Simulation summary

Within r2SCAN ΔSCF on HSE06 geometries, a Si atom (bonded to 3 O at 1.60 to 1.61 Å and 1 N at 1.73 Å; bonded to the added O; 0.8 Å into the amorphous SiO2 from the interface) at an N dangling bond (backed by two Si) with O in place of the N (charge 0; 0.1 Å into the amorphous SiO2 from the interface) in a stack of Si<sub>0.75</sub>Ge<sub>0.25</sub>(110) strained to Si, with nitrided SiO<sub>2</sub> on top (remark: atoms' shifts narrowly missed their lab check; one small model of the interface; the frozen core made Si's shifts 12% too large in test molecules; includes this model's interface dipole) is found to have a Si 2p core-level shift relative to the mean binding energy inside defect-free Si<sub>0.75</sub>Ge<sub>0.25</sub> of 2.91 eV.